First-principles data

When GaLa₃Mg₂ in #65 is calculated with PET-OMat-S (machine-learned potential), the lowest q = 0 optical phonon frequency ν_opt (minus sign if imaginary) is 34.06 cm⁻¹.
We ran PBEsol on Ca₂CuO₃ in #71 (-3% [100] uniaxial strain) and found that its lowest q = 0 optical phonon frequency ν_opt (minus sign if imaginary) is 160.7 cm⁻¹.
We ran r²SCAN on AuP2 in P21/c and found that its lowest q = 0 optical phonon frequency ν_opt (minus sign if imaginary) is 41.55 cm⁻¹, its direction-averaged lattice contribution to the thermal conductivity at 300 K is 2.958 W/m-K and its direction-averaged lattice contribution to the thermal conductivity at 300 K with every element isotopically pure is 2.958 W/m-K.
We ran r²SCAN on AsCsH₂ in #8 and found that its lowest q = 0 optical phonon frequency ν_opt (minus sign if imaginary) is -104.2 cm⁻¹.
When ThCr2Si2-type As₂LaNi₂ (biaxial ε∥ = -1.5%, (001) plane) is calculated with PET-MAD-S 1.6 (machine-learned potential), the lowest q = 0 optical phonon frequency ν_opt (minus sign if imaginary) is 53.36 cm⁻¹.
We ran r²SCAN on Cu₂GaS₄Sc in #82 and found that its lowest q = 0 optical phonon frequency ν_opt (minus sign if imaginary) is 74.51 cm⁻¹.
We ran PET-OMat-S (machine-learned potential) on MgPt₄Y in #216 and found that its lowest q = 0 optical phonon frequency ν_opt (minus sign if imaginary) is 40.56 cm⁻¹.
We ran r²SCAN on CuGa₃P₂S₂ in #115 and found that its lowest q = 0 optical phonon frequency ν_opt (minus sign if imaginary) is 75.10 cm⁻¹.
When Ni4AuIn3 in P4/mmm is calculated with SevenNet-l3i5 (machine-learned potential) (remark: doubtful: it relaxed to a cell whose proportions differ from the given one's by over 8%), the lowest q = 0 optical phonon frequency ν_opt (minus sign if imaginary) is 61.58 cm⁻¹.
When Pt₂S₅SeTi in #156 is calculated with r2SCAN+D3(BJ), the lowest q = 0 optical phonon frequency ν_opt (minus sign if imaginary) is 28.30 cm⁻¹.
When AgCuGa₂S₂Se₂ in #1 is calculated with PBEsol, the lowest q = 0 optical phonon frequency ν_opt (minus sign if imaginary) is 47.56 cm⁻¹.
When K₂O₄Te in #139 is calculated with r2SCAN+D3(BJ), the lowest q = 0 optical phonon frequency ν_opt (minus sign if imaginary) is 139.9 cm⁻¹, the orientationally averaged electronic relative permittivity εr,∞ is 3.262, the orientationally averaged refractive index in the long-wavelength limit is 1.806 and the birefringence Δn (ne − no) is -0.119.
When As₅Nb₆P in #189 (constrained to the Mo₆As₅P lattice) is calculated with MACE-MPA-0 (machine-learned potential), the lowest q = 0 optical phonon frequency ν_opt (minus sign if imaginary) is 129.2 cm⁻¹.
When AlGa₄P₄Sb in #44 is calculated with PBEsol, the lowest q = 0 optical phonon frequency ν_opt (minus sign if imaginary) is 59.39 cm⁻¹.
When white tin (Sn) (-2.4% [100] uniaxial strain) is calculated with PET-OMat-S (machine-learned potential), the lowest q = 0 optical phonon frequency ν_opt (minus sign if imaginary) is 56.69 cm⁻¹.
When CsSe₄TlY₂ in #187 is calculated with PBEsol, the lowest q = 0 optical phonon frequency ν_opt (minus sign if imaginary) is 37.42 cm⁻¹, the orientationally averaged electronic relative permittivity εr,∞ is 6.990, the orientationally averaged refractive index in the long-wavelength limit is 2.644 and the birefringence Δn (ne − no) is -0.089.